Ir3PdSi2 (space group P-4m2) by r²SCAN → B_0 248 GPa
Lu17Al15O48 (lutetium aluminum oxide) (space group P-1, No. 2) by HSE06 → computed energy gap 7.4 eV
alpha-SeSn (space group Pnma, No. 62) by r2SCAN+rVV10 → enthalpy of formation -0.5 eV/atom [experimental value: formation enthalpy = -21.5 kcal/mol (298 K)]
intermetallic Ni3CuZn4 (space group I4/mmm, No. 139), (112) face, NM calculation by r²SCAN → surface formation energy 1.8 J m-2
chalcopyrite MgN2Si (space group I-42d, No. 122) by r²SCAN → density 3.17 g cm⁻³, signed distance to the hull of all other phases (positive above) 33 meV per atom, cohesive energy (E_coh) 5.32 eV/atom [experimental value: MgN2Si (Pna21): density = 3.12 g/cm³ (X-ray density, X-ray powder diffraction)]
DyPt3Si2 (space group C2/m) by r²SCAN → mean E_vac for a set of vacancies 1.01 eV
BaAg3ZnTa3O12 (space group R-3), (12-32) surface by r²SCAN → surface formation energy 0.8 J m-2
B3KLiSi (space group R-3m, No. 166) by r2SCAN+rVV10 → net spin moment 0.0 μ_B/atom